Simulation summary

Calculations on a cubic Ca₆In₂O(111) slab (#225) (Ca₃In-terminated, with O beneath) with r2SCAN yield a workfunction of 3.55 eV.

Calculations on a neutral vacancy on the hafnium sublattice in perovskite strontium hafnium sulfide (#62) (at the Hf-rich extreme) with r2SCAN yield a net moment change of 0.0 μ_B.